molybdenum on Si sites in the tetragonal MoSi2(110) / N-terminated TiN(111) coincidence interface (1 antisite/0.71 nm², 4:9 surface-cell match, twist angle 0.1°, strain in TiN of 0.9% and 0.6%) was studied in r²SCAN (remark: not checked against measurements; an idealized interface, with no sites tried inside the TiN; the fracture surfaces are metastable), where its free-surface segregation energy from a substitutional site in bulk MoSi2 (negative if bound) (antisite atom on the TiN fracture surface) equals -3.36 eV. Within r²SCAN, Mo substituting for Si at the coincidence interface of tetragonal MoSi2(110) with Si-terminated 3C-SiC(111) (1 antisite/0.71 nm², 4:9 surface-cell match, twist angle 0.1°, strain in SiC of -2% and -2.3%) (remark: not checked against measurements; an idealized interface, with no sites tried inside the SiC) is found to have a ΔE_seg (free surface) for an antisite atom moving from a bulk MoSi2 substitutional site onto the MoSi2 fracture surface, negative if bound of -2.99 eV. chlorine on Si sites in the tetragonal MoSi2(110) / Ta-terminated WC-type TaN(0001) coincidence interface (1 solute per 0.71 nm², 4:9 surface unit cell match, twist angle 0.1°, TaN strain 2.8% and 2.5%) was studied in r²SCAN (remark: not checked against measurements; an idealized interface, with no sites tried inside the TaN; the host has moments that may be an artifact; the conductor would break within itself first), where its ΔEFS of a substitutional solute, bulk MoSi2 site to MoSi2 fracture surface (negative if bound) equals -5.07 eV. S substituting for Mo at the coincidence interface of tetragonal MoSi2(110) with β-Si3N4(0001) (1 solute per 0.53 nm², 3:1 surface unit cell match, twist angle 29.9°, Si3N4 strain 3.1% and 2.8%) was studied in r²SCAN (remark: not checked against measurements; an idealized interface, with no sites tried inside the Si3N4; the fracture surfaces are metastable), where its ΔEFS of a substitutional solute, bulk MoSi2 site to MoSi2 fracture surface (negative if bound) equals -6.54 eV.